r2SCAN run on monoclinic TaNbN (Cm) finished: calculated energy band gap = 0.00 eV
HSE03 run on anatase-type ZrO2 (I41/amd) finished: calculated energy band gap = 5.32 eV [experiment: ZrO2 (phase not stated): band gap = 5.8 eV]
rev-vdW-DF2 run on PtSbSe3 (C2/m), on the lattice of PtSbTe3 finished: calculated energy band gap = 0.00 eV
HSE06@PBE run on monoclinic YInN2 (P21/m) finished: calculated energy band gap = 1.58 eV
HSE06 run on Sb2O5 (P21/c), +1.6% biaxial strain in the (100) plane finished: calculated energy band gap = 1.73 eV [experiment: Sb2O5 (phase not stated): band gap = 3.0 eV (anodic passive film on the metal)]
PBEsol run on cubic SrSnO3 (Pm-3m), at p = 5 GPa finished: calculated energy band gap = 1.82 eV [experiment: SrSnO3 (Pnma) at ambient pressure: band gap = 4.0 eV (approximate value)]
PBEsol run on hexagonal ordered Ge0.5Si0.5O2 (P63), at p = 6 GPa finished: calculated energy band gap = 4.40 eV
WC run on InCu3O2 (P2), +2.4% uniaxial strain along [100], other dimensions held finished: calculated energy band gap = 0.00 eV